At the ωB97M(2) with measured sublimation enthalpies level, the reaction Pt(MeCp)(CH3)3(g) + 26 O3(g) → Pt(s) + 9 CO2(g) + 26 O2(g) + 8 H2O(g) (remark: the same calculation in ωB97M-V missed its lab check) shows a reaction enthalpy at 298 K of -105.65 eV.
According to r2SCAN, an O atom (bonded to 3 In and 1 Ga; to 3 In without the defect; 2.24 Å from the defect) at an O vacancy holding two H (charge +2; as one H on metal and a hydroxyl; the missing O was bonded to 1 In, 1 Ga and 1 Zn; nearest metals Zn at 1.9 Å, Ga at 1.9 Å, In at 2.3 Å, Ga at 3.3 Å and In at 3.7 Å) in amorphous phase of In-Ga-Zn-O with 3:2:1 cation stoichiometry (remark: not checked against measurements; a learned potential made the glass; without the cell's charged background, about 0.2 eV higher per unit of positive charge; with the core hole its sign may differ) has an initial-state O 1s binding-energy shift (relative to its element's mean in the defect-free film) of 0.90 eV and an initial-state O 1s binding-energy shift (relative to the same atom without the defect) of 1.24 eV.